{"formula": "amorphous In-Ga-Zn oxide (In:Ga:Zn = 2:1:3)", "case": "Zn atom (bonded to 4 O at 1.93 to 2.01 Å), defect-free, quenched sample 7", "xc": "HSE06 on r2SCAN geometries", "remark": "such values missed their lab check; a learned potential made the glass", "C_Q (e²qQ/h) of ⁶⁷Zn [MHz]": -17.7}
{"formula": "ferroelectric LN", "sg": "No. 161", "case": "interstitial Mg atom (Mg_i)", "xc": "HSE06", "remark": "a lower state may be missing; the host's gap is unsure; the guest may have taken a host atom's site; this method missed its lab check", "(+2/+1) level's depth below the conduction band minimum [eV]": 0.53}
{"formula": "a-In-Zn-O (cation ratio In:Zn = 1:3)", "case": "In atom (bonded to 5 O; 2.48 Å from the defect) at interstitial H (charge -1; as a hydroxyl; nearest metals In at 2.4 Å, In at 2.5 Å, Zn at 2.6 Å, Zn at 2.8 Å and In at 3.0 Å)", "xc": "HSE06 on r2SCAN geometries", "remark": "such values missed their lab check, which had only other elements; a learned potential made the glass; it may ionize in a larger cell; metals trap two of the electrons, and in HSE06 such forms are almost never as stable as charge +1", "¹¹⁵In quadrupolar coupling constant C_Q [MHz]": 157}
{"formula": "dried amorphous SiO2, with strained, exposed Si and 1.4 free OH per nm²", "case": "reaction O-H* + Si2Cl6 → O-Si(SiCl3)Cl2* + HCl (first ligand exchange; SiCl3 = trichlorosilyl), 1.45 nm² cell", "xc": "HSE06-D3(BJ)//r2SCAN+rVV10", "remark": "r2SCAN+rVV10 missed its lab check on barriers; includes a rearrangement after desorption; may bind too strongly, as part of the slab is held; one patch of a glass that a learned potential made", "maximum rise in energy from any state to a later one on the full reaction and desorption profile [eV]": 0.98}
{"formula": "rutile TiO2", "sg": "P42/mnm", "case": "Os on Ti's site, charge +1, spin 3/2, about D2h symmetry, nucleus: O with 3 Ti at 1.89 to 2.01 Å, 4.61 Å from the atom with the most spin, mean of 4 alike", "xc": "HSE06", "smallest-magnitude principal value of the ¹⁷O hyperfine tensor [MHz]": 0.01, "intermediate-magnitude principal value of the ¹⁷O hyperfine tensor [MHz]": -0.11, "largest-magnitude principal value of the ¹⁷O hyperfine tensor [MHz]": -0.64, "core contribution to the ¹⁷O Fermi contact term [MHz]": 0.08}
{"formula": "(0001) face of 4H-SiC with each surface silicon capped by a single OH group", "case": "band of the Si-O stretch of OH bonded to Hf and Si (2 modes per cell) at the reacting site after the step O-H* + HfCl4 → O-HfCl3* + HCl, 1.0 nm² cell", "xc": "r2SCAN+rVV10", "remark": "an idealized termination; the product may have lower forms", "harmonic vibrational frequency (intensity-weighted average) [cm⁻¹]": 771, "harmonic wavenumber with deuterium substituted for hydrogen [cm⁻¹]": 750}
{"formula": "ruthenium metal", "sg": "No. 194", "case": "S interstitial migration", "xc": "r2SCAN+rVV10 on rescaled r2SCAN geometries", "remark": "not checked against measurements; the small cell strains the interstitial, raising its energy; the small cell strains the saddle, raising its energy", "Em in the (001) plane (w/o ZPE) [eV]": 0.92, "diffusion barrier in the (001) plane with r2SCAN zero-point correction [eV]": 0.90}
{"formula": "(0001) face of beta-Si3N4 carrying 6.0 OH sites and 6.0 NH sites per nm²", "case": "gain peak (mostly the antisymmetric deformation of CH3 bonded to N; the 2nd highest in wavenumber of 3 such) in the infrared difference spectrum (after less before, reacting groups only, field normal to the surface, 20 cm-1 line width) of the step O-H* + Hf(NMe2)4 → O-Hf(NMe2)3* + HNMe2, 1.5 nm² cell", "xc": "r2SCAN+rVV10", "remark": "such values missed their lab check in r2SCAN+rVV10; the product may have lower forms", "band position (harmonic approximation) [cm⁻¹]": 1468}
{"formula": "a free-standing (011) film of 12 cation layers cut from polar orthorhombic (Pca21) HfO2", "case": "polar axis c, with 3 H2O taken up on each face and 1 × (H⁺ taken off on the positive face and H⁺ added on the negative face) per 37 Å² cell", "xc": "r2SCAN+rVV10", "remark": "not checked against measurements; the bare film is only metastable; some molecules are loosely bound and turn easily; sensitive to the arrangement of H", "IP − IP_bare (each from the bulk valence band edge and averaged over both faces) [eV]": 0.13}
{"formula": "perovskite BaTiO3 with 1 substitutional Zn_Ti and 1 V_O in 8 formula units", "case": "lowest arrangement found, stress-free, space group Cm", "xc": "r2SCAN+rVV10", "remark": "not checked against measurements", "average Ba bond length [Å]": 2.829, "shortest Ba–ligand distance [Å]": 2.734, "ECoN(Ba)": 11.4, "maximum displacement of barium atoms from their ideal sites [Å]": 0.10, "average Ti bond length [Å]": 1.949, "shortest Ti–ligand distance [Å]": 1.752}
{"formula": "N on Si's site with added H near the interface of HfO2 on Si(001)", "case": "1.8 Å into the Si from interface 1, the upper (001) face of Si against HfO2", "xc": "r2SCAN", "remark": "one site in one model; one charge is only metastable; includes a wider rearrangement of the stack; its depth differs with its charge; the same calculation in HSE06 missed its lab check", "0/-2 trap level above the silicon valence band edge [eV]": 1.04}
{"formula": "interstitial H in amorphous In-Mg oxide (In:Mg = 5:1)", "case": "mean over 5 sites with 2 In + 1 Mg around the hydroxyl's O, Fermi level at the conduction band minimum, against ½H2", "xc": "HSE06", "remark": "a learned potential made the glass; not checked against measurements", "charged-state formation energy (q = +1) [eV]": -0.99}
{"formula": "zinc-blende ZnS", "sg": "No. 216", "case": "defect pair of an Al dopant on a Zn site and a S vacancy defect (Al_Zn–Vac_S), in its lowest form at each charge", "xc": "HSE06", "remark": "the pair may not be bound; not checked against measurements", "lowest principal value of the force dipole tensor at defect charge q = +3, Fermi level at the top of the valence band (positive when it dilates the crystal) [eV]": 13.2, "intermediate principal component of the defect elastic dipole in charge state +3, Fermi energy at the valence-band maximum, positive for a defect that expands the host [eV]": 13.2, "highest elastic dipole principal value for the defect with charge +3, Fermi level at the top of the valence band (expansion positive) [eV]": 15.0}
{"formula": "wurtzite GaN", "sg": "P63mc", "case": "Mg on Ga's site next to a vacancy of Ga, net spin 2 μB at charge +2 and 1 μB at charge +1", "xc": "HISS", "remark": "the same atoms are lower as another defect; such values missed their lab check", "emission bandwidth at 0 K for electron capture by a center of charge +2 [eV]": 0.44}
{"formula": "Pt_Ru substitutional defect in amorphous Ru70Ta30", "case": "mean over sites", "xc": "r2SCAN", "remark": "this method missed its lab check; a learned potential made the glass; sites were chosen for an easy hop of the host's atom", "Q − Q_self for the vacancy hop, with Ru as the self-diffusing atom (barrier difference less binding) [eV]": -0.36}
{"formula": "antipolar orthorhombic Pbca ZrO2 with a lutetium cation fraction of 6.25% and a compensating oxygen-vacancy concentration of 1.56% of O sites", "case": "clamped to the polar phase's (111) plane at 0% biaxial strain, in its own lowest orientation, one quasi-random Zr30Lu2O63 cell", "xc": "LDA", "remark": "not checked against measurements", "ΔE relative to the polar Pca2_1 film [meV per formula unit]": -9.2}